rhombohedral CaMn₂SnO₆ (R3, No. 146); DFT-HSE06; theoretical E_gap (HOMO-LUMO) 2.118 eV; maximum local spin moment 4.325 Bohr magnetons
Heusler FeCo₂Ga, Au substitutional on Co (Au(Co)), 1 out of 16; r²SCAN+rVV10; N(E) within ~0.4 eV of EF 0.327 states/eV per atom; spin polarisation in the vicinity of the Fermi level 4.01 %; M_tot per cell 42.26 Bohr magnetons; maximum local spin moment 3.014 Bohr magnetons
SnGe5Se3Te2S (Cm); DFT-PBEsol; strong-absorption edge at α = 10 × 10⁴ cm⁻¹ 0.862 eV; reflectance R at λ = 589 nm 69.16 %; refractive index at 589 nm 4.711; absorption index k at 589 nm 5.338; refractive index at 193 nm 1.196; absorption index k at 193 nm 2.174
hexagonal Hf₃Zr₃GaSb₂ (P6̄2m, No. 189), (101̄0) face, d_slab = 6.5 Å; DFT-r2SCAN; average nearest-neighbor distance 2.796 angstrom; separation of the film's two opposite outermost atomic planes 4.586 angstrom; smallest interatomic separation 2.668 angstrom
trigonal CdAt₂ (P3̄m1, No. 164), atomically thin sheet, 3L; TPSS; valence band maximum below the vacuum level 5.8 eV
RhAg7 (Fm-3m), Zn substituting for Ag (next to 12 Ag), 14.3% Zn; rev-vdW-DF2; N(E) within ~0.4 eV of EF 0.421 states/eV per atom
wurtzite magnesium selenide, Ca substitutional on Mg (Ca(Mg)), 1 out of 18; DFT-PBEsol; substitutional energy -0.9 eV
orthorhombic InGa₅P₄As₂ (C222, No. 21), Si substitutional on Ga (Si(Ga)) (site 1 of 3), 1 out of 10; DFT-r2SCAN (remark: doubtful); substitutional energy 1.6 eV
monoclinic Ag₃Pd₂Sn (C2, No. 5); PET-MAD-S 1.6 (machine-learned potential); transverse elastic wave velocity in the polycrystal 1.636 km/s; θD from elastic constants 213.1 K
trigonal LaNiO₆I (P312, No. 149), (112̄0) face, d_slab = 7.8 Å; HSE12s; theoretical energy gap 2.1 eV
tetragonal V₆ZnHgN (I4/mmm, No. 139); SG4; N(E) within ~0.4 eV of EF 0.956 states/eV per atom
trigonal Mg₆Se₂STe₃ (P31m, No. 157); DD-r²SCANH; theoretical energy gap 3.3 eV
YZn2Ga (P63/mmc); DFT-PBEsol; bulk modulus K 81 GPa
rhombohedral BaVF₆ (R3̄, No. 148); DFT-r2SCAN; lattice constant a 7.339 angstrom; cell length c 7.101 angstrom; density ρ 4.546 g/cm^3; average nearest-neighbor distance 1.966 angstrom; smallest interatomic separation 1.850 angstrom
trigonal KFeMo₂O₈ (P3̄m1, No. 164), neutral K self-interstitial (Kᵢ), supercell size: 36 atoms, reference: pure elements; r²SCAN+rVV10; defect formation enthalpy ΔHf -2.6 eV
orthorhombic Rb₂LiSb (Cmcm, No. 63); DFT-HSE06; median optical excitation energy 3.298 eV